{"formula": "Al1 C2 Ga1 Lu2", "sg": "Pm, monoclinic", "xc": "r2SCAN meta-GGA", "remark": "doubtful: two programs disagree under PBEsol", "avg. distance from Ga to its 2 NNs [Å]": 2.100}
{"formula": "Al3 As2 Ga2 N3", "sg": "C2, monoclinic", "xc": "HSE06 hybrid DFT", "avg. distance from Ga to its 2 NNs [Å]": 2.023, "avg. distance from Al to its 2 NNs [Å]": 1.922}